First-principles data

According to LDA, YHfInAl in P4mm, No. 99 (remark: doubtful) has a Fermi velocity averaged over the Fermi surface of 3.215 10⁵ m/s.
According to HSE06, Sr2ZnCuO4 in Amm2 has a maximum spin magnetic moment on a single atom of 0.731 μB and a ΔH_mix relative to SrZnO2 (Cmcm) and SrCuO2 (Cmcm) of -3.369 meV per atom.
At the SCAN+rVV10 level, SnGe6Si in I-4, No. 82 (biaxially strained by +2% in the (001) plane) shows a theoretical VBM–CBM gap of 0.00 eV.
At the r2SCAN level, SrMgAg5 in I-4m2, No. 119 (-0.75% strain applied along the [001] axis) shows a lowest zone-center optical phonon frequency (negative if imaginary) of 65.71 cm⁻¹.
At the PBEsol level, AgInI4 in I-4, No. 82 (pressure: 3 GPa) (remark: doubtful) shows an εs of 8.0.
According to HSE06, Mg2SnGeO6 in R3, No. 146 has an E_form of -2.15 eV/atom.
According to HSE12s, CaAu5 in F-43m, No. 216 has a V/N of 20.0 Å^3/atom.
According to PBEsol, AgF in P63/mmc, No. 194 (+2.4% (0001) biaxial strain, out-of-plane dimension fixed) has a lowest zone-center optical phonon frequency (negative if imaginary) of 43.24 cm⁻¹.